compound, symmetry, case, theory, remark, result
WPt, P4/mmm, uniaxial strain ε = -4.5% along [110], PET-OMat-S (machine-learned potential), -, volume 15.5 Å³ per atom
EuPbTe2, R-3m, uniaxial strain ε = +0.8% along [0001], DFT-PBE, -, "largest spin moment on one atom 6.639 μB; energy relative to the unstrained cell 0.202 meV/atom; uniaxial stress, positive in tension 0.276 GPa"
GeSiP2, P3m1, -, DFT-HSE06, -, theoretical smallest direct gap 1.835 eV
WAs, P63mc, -, WC, doubtful, mean Fermi velocity 3.513 10⁵ m/s